* a 5-layer stack of MoS2 in AbA CaC BcB CbC BaB stacking, sites lettered from the bottom, anions in capitals: optB86b-vdW (remark: not checked against measurements) cell parameter a (kept at the isolated-layer value) 3.161 angstrom, interlayer binding energy per van der Waals gap 25.25 meV/Å², change in electrostatic potential from the bottom vacuum to the top vacuum 59.5 mV, out-of-plane dipole moment per unit area P_2D (positive upward) 0.527 pC/m
* dissociative ionization of gas-phase AgCl(N2) by electron impact to give Ag(N2)⁺ + Cl + 2e⁻: CCSD(T)//ωB97X-D3(BJ) (remark: not checked against measurements) reaction threshold energy from thermochemistry at 0 K 10.60 eV
* SiO2(101) surface (α-cristobalite) bearing 4.9 OH/nm² as single silanols, reaction O-H* + SiMe3Cl → O-SiMe3* + HCl (first ligand exchange), 1.63 nm² surface cell: r²SCAN+rVV10 QTAIM (Bader) charge of the reacting O atom at the transition state -1.50 e, QTAIM (Bader) charge of the reacting H atom at the transition state 0.63 e, QTAIM (Bader) charge of the reacting Si atom at the transition state 2.88 e, QTAIM (Bader) charge of the reacting Cl atom at the transition state -0.72 e
* amorphous In-Zn oxide (In:Zn = 2:1), In atom (bonded to 5 O; to 4 O without the defect; 3.57 Å from the defect) at an O vacancy (charge +2; the missing O was bonded to 3 In; nearest metals In at 2.2 Å, In at 2.2 Å, In at 2.8 Å, In at 3.3 Å and In at 3.6 Å): HSE06 on r²SCAN geometries (remark: such values missed their lab check, which had only other elements; a learned potential made the glass; includes a lasting rearrangement of the glass) quadrupole coupling constant C_Q of ¹¹⁵In -232 MHz
* germanium-doped Hf0.5Zr0.5O2 in the polar Pca2_1 phase, Ge on 6.25% of cation sites, (001) film, +1% biaxial strain, Hf15Zr15Ge2O64 SQS cell, single domain, axis 1 = long axis, axis 3 ∥ P (fluorite reference): r²SCAN+rVV10 (remark: not checked against measurements) piezoelectric tensor component e33 -2.06 C m⁻², piezoelectric tensor component e31 -2.92 C m⁻², piezoelectric tensor component e32 -1.86 C m⁻², piezoelectric tensor component e15 -0.57 C m⁻², piezoelectric tensor component e24 0.73 C m⁻²
* V_N near the Si4O5N2/Si(001) interface, interface 1, depth 3.4 Å into a-Si4O5N2, 3 silicon neighbors: HSE06 (remark: one site in one model; the defect moves or rebonds away from this site; includes a wider rearrangement of the stack; this method missed its lab check; includes rebonding) ΔQ (+1/0) 11.0 amu^½ Å
* gas-phase CuCl + CH3CH2I → Cu(C2H5)ClI oxidative addition transition state, along the triplet reaction path: ωB97X-D3(BJ) magnitude of the imaginary wavenumber 283 cm-1, sum of Hirshfeld atomic charges Σq over the fragment from reactant 1 -0.04 e, net spin population (α − β) on the first reactant moiety 1.37
* gaseous CrO2Et, name: ethyldioxochromium: ωB97M-V//ωB97X-D3(BJ) (remark: not checked against measurements) adiabatic EA with rearrangement of the anion 2.50 eV
* Ge(100)-(2×1), with one OH and one H on each dimer, and every OH on the same side of the row, band of the antisymmetric C-H stretch of CH3 bonded to N (the highest in wavenumber of 3 such; one mode per cell) at the reacting site after the step O-H* + Hf(NEtMe)4 → O-Hf(NEtMe)3* + HNEtMe, 1.3 nm² cell: r²SCAN+rVV10 (remark: not checked against measurements; this method's intensities are noisy on Si and Ge, and weak ones by twofold or more; the product may have lower forms) I_IR per cell (E ⊥ surface) 0.0 km/mol
* pristine TiN(100), reaction Ru(EtCp)(dmpd) → Ru(EtCp)* + dmpd* (Ru(EtCp)(dmpd) = (2,4-dimethylpentadienyl)(ethylcyclopentadienyl)ruthenium) at a full inhibitor layer of bis(dimethylamino)dimethylsilane (bound by SiMe2(NMe2)2 → SiC4H12N* + C2H6N*; 1.1 per nm²), less one molecule per cell,, 1.78 nm² supercell: optB88-vdW//r²SCAN+rVV10 (remark: not checked against measurements; from a constrained structure, not a true saddle) transition-state level, with the zero of energy at the separated reactants 1.14 eV, ΔE‡ shift of the TS level by the inhibitor (inhibited − uninhibited, best site on each) 1.16 eV
* 2H-MoSe2:Nb (P63/mmc, 12.5% Mo-site substitution, [Nb] = 2.0×10²¹ cm⁻³), layered crystal in bulk form, neutral dopant superlattice, r2SCAN+rVV10 cell parameters of the undoped host, SOC excluded: r²SCAN on r²SCAN+rVV10 geometries (remark: the same calculation in HSE06 missed its lab check) calculated energy gap change due to doping, between the band edges of host character -0.084 eV
* oxidative addition reaction RhCl(PF3) + SiH4 → RhH(SiH3)Cl(PF3) in the gas phase: r²SCAN-D4 on a saddle from the learned potential OrbMol-v2 (remark: not checked against measurements; DFT didn't confirm this saddle) E_el(TS) − E_el(separated reactants) for singlet step 2 of 2 -92.7 kJ mol⁻¹
* amorphous indium gallium zinc oxide with an atomic ratio of In:Ga:Zn = 1:1:2, In atom (bonded to 5 O; 3.24 Å from the defect) at interstitial H (charge -1; as H on metal; nearest metals Ga at 1.6 Å, Zn at 2.1 Å, Zn at 3.0 Å, In at 3.2 Å and Zn at 3.3 Å): LAK on r²SCAN geometries (remark: such values missed their lab check, which had only other elements; a learned potential made the glass; usually not the lowest form at this charge; includes a lasting rearrangement of the glass) quadrupole coupling constant C_Q of ¹¹⁵In -210 MHz
* SiH2OC(CH3)(CHC(CH3)(O)) on the Si-terminated NiSi2(111) surface: optB88-vdW//rev-vdW-DF2 (remark: the same calculation in rev-vdW-DF2 missed its lab check) formation energy relative to CH4(g), H2O(g), SiH4(g) and H2(g) 2.82 eV
* LuRh [Pm-3m], r2SCAN structure: HSE06 + Boltzmann transport with a constant mean free path (remark: the same calculation in r2SCAN missed its lab check; the mean Hall coefficient's sign depends on the scattering that is assumed) ordinary R_H at 295 K (low-field limit, negative if electron-like) 0.521 ×10⁻¹⁰ m³/C
* an extra K atom in fluorosilicate glass (SiOF) with 7% F, charge +1, mean over cells: r2SCAN (remark: the glass is a bond-switching model) Bader charge of K at the start of migration 0.93 e, initial-state total magnetic moment for migration 0 Bohr magnetons, shortest interatomic distance to K in the initial state of migration 2.69 angstrom, strain energy of the amorphous host at the initial state of the hop 0.23 eV
* bixbyite In2O3 [Ia-3, No. 206], Ga(In)-O(i) pair, charge +2, on the In site with 6 O at 2.13 to 2.23 Å, atom: In with 6 O at 2.10 to 2.59 Å, 3.5 Å from the defect: PBEsol ΔSCF on r²SCAN geometries (remark: such values missed their lab check, which had only other elements) In 3d binding energy shift with respect to the corresponding site in the pristine bulk 0.91 eV, In 3d core-level binding energy shift relative to the average over In sites in the perfect crystal 0.92 eV
* gas-phase bond fission of NbCl5(PH3) yielding NbCl4(PH3) + Cl: B2GP-PLYP-D3(BJ)//ωB97X-D3(BJ) (remark: not checked against measurements) 0 K bond dissociation energy 3.06 eV
* Si substituting for Mo at the coincidence interface of tetragonal MoSi2(110) with Si-terminated 3C-SiC(111), one antisite atom per 0.71 nm², matched at 4:9 surface cells, rotated by 0.1°, SiC strained by -2% and -2.3%: PBEsol (remark: the same calculation in r2SCAN missed its lab check; an idealized interface, with no sites tried inside the SiC) negative of the Rice–Wang embrittling potency for an antisite atom on the MoSi2 fracture surface -1.18 eV
* the gas-phase dissociation As2 → As + As, parent molecule: diarsenic: B2GP-PLYP-D3(BJ)//ωB97X-D3(BJ) (remark: not checked against measurements) 0 K bond dissociation energy 3.86 eV
* O-site F in amorphous In-Ga mixed oxide ([In]:[Ga] = 2:1), charge -1, as a fluoride ion, with two electrons trapped near it, with F bonded to Ga at 2.00 Å, In at 2.18 Å, In at 2.22 Å: r2SCAN (remark: a learned potential made the glass; in a larger cell the conduction band may take its electrons) highest harmonic wavenumber of the defect with the host atoms frozen 355 cm-1, net charge on that F (Bader partitioning) -0.80 e
* 4H-SiC [P63mc], Cu on Si's site, in its lowest form at each charge: DD-r²SCAN (remark: not checked against measurements) charge-state transition level (0/-1) referenced to the VBM 1.41 eV, pressure coefficient of ε(0/-1) − E_V 3 meV/GPa, pressure coefficient of the (0/-1) transition level relative to the conduction band, as depth below the CBM 0 meV/GPa
* a-InGaZnO4 model prepared by cooling at 270 K/ps, In atom (bonded to 6 O; 2.58 Å from the defect) at interstitial H (charge +1; as a hydroxyl; nearest metals Zn at 2.3 Å, In at 2.6 Å, Ga at 2.6 Å, Zn at 2.7 Å and In at 3.0 Å): HSE06 on r²SCAN geometries (remark: such values missed their lab check, which had only other elements; a learned potential made the glass; the sign means little, as η is near 1) quadrupole coupling constant C_Q of ¹¹⁵In -209 MHz
* Sr5Ti4O13 in the Ruddlesden-Popper structure, (001) film at +1% biaxial strain, space group Cmc21, the ideal Ruddlesden-Popper cell's axes a ≤ b: LDA (remark: not checked against measurements; its symmetry isn't settled) a 3.886 angstrom, lattice parameter b 3.886 angstrom, c-axis lattice constant 35.214 angstrom, volume per formula unit 265.93 Å³, average cation–anion–cation bond angle between linked octahedra 173.3 °